Computed values

## CaMgAg (space group No. 107)
TM results
mean Fermi velocity: 5.521 10⁵ m/s

## SrLaYAg (space group P4mm), on the lattice of CaLaYAg
DFT-r2SCAN results
remark: doubtful
mean Fermi velocity: 2.700 10⁵ m/s

## TaPd₂Zn (space group No. 123)
r2SCAN+rVV10 results
remark: doubtful
mean Fermi velocity: 5.782 10⁵ m/s

## MgCuAl (space group No. 107), with the lattice vectors of MgZnAl
DFT-r2SCAN results
remark: doubtful
mean Fermi velocity: 10.14 10⁵ m/s

## LiCu3 (space group Pmm2), on the lattice of PdCu3
DFT-r2SCAN results
remark: doubtful
mean Fermi velocity: 8.750 10⁵ m/s

## CaCuB (space group No. 187)
r2SCAN+rVV10 results
remark: doubtful
mean Fermi velocity: 4.981 10⁵ m/s

## WMoRh2 (space group Cmmm)
DFT-r2SCAN results
remark: doubtful
mean Fermi velocity: 6.421 10⁵ m/s

## Ti₃Pd (space group No. 139)
TPSS results
mean Fermi velocity: 1.848 10⁵ m/s

## AuSn₂In (space group No. 139), with the lattice vectors of AuAg₂In
mBEEF results
remark: doubtful
mean Fermi velocity: 14.70 10⁵ m/s

## Cr2MoFe (space group Fm-3m)
DFT-PBEsol results
remark: not the ground state; doubtful
mean Fermi velocity: 1.875 10⁵ m/s

## W₃Mn (space group No. 225)
DFT-PBEsol results
remark: doubtful
mean Fermi velocity: 3.162 10⁵ m/s

## TaAu (space group No. 11), with the lattice vectors of VAu
r2SCAN+SOC results
mean Fermi velocity: 5.473 10⁵ m/s

## beta-ZrSi (space group Cmcm), -1.2% uniaxial strain along [010]
DFT (LDA) results
remark: doubtful
mean Fermi velocity: 4.519 10⁵ m/s

## LaCuAs₂ (space group No. 166)
DFT-PBEsol results
remark: doubtful
mean Fermi velocity: 5.100 10⁵ m/s

## NiAs-type TiSe (space group P63/mmc), +2% biaxial strain in the (11-20) plane, other dimensions held
rVV10 results
remark: doubtful
mean Fermi velocity: 2.183 10⁵ m/s

## AlGeS2 (space group R-3m), on the lattice of AlSnS2
OFR2 results
mean Fermi velocity: 4.579 10⁵ m/s

## 1T-CoTe₂
DFT (LDA) results
remark: doubtful
mean Fermi velocity: 6.091 10⁵ m/s

## SrPdCd (space group No. 187)
DFT-r2SCAN results
remark: doubtful
mean Fermi velocity: 6.648 10⁵ m/s

## BaZn3 (space group P4/mmm)
LDA+SOC results
remark: doubtful
mean Fermi velocity: 5.070 10⁵ m/s

## ZrAuSn2 (space group P4/mmm), on the lattice of ZrAuGe2
DFT-HSE06 results
remark: doubtful
mean Fermi velocity: 7.228 10⁵ m/s

## Zr₂NbAu (space group No. 123)
DFT-PBEsol results
remark: doubtful
mean Fermi velocity: 3.689 10⁵ m/s

## Ba₂IrCu (space group No. 160), P = 2 GPa
SOGGA11 results
remark: doubtful
mean Fermi velocity: 2.526 10⁵ m/s

## BaPtCuZn (space group No. 160)
DFT-HSE06 results
remark: doubtful
mean Fermi velocity: 5.689 10⁵ m/s

## Zr₃Cu (space group No. 123)
DFT-r2SCAN results
remark: doubtful
mean Fermi velocity: 2.745 10⁵ m/s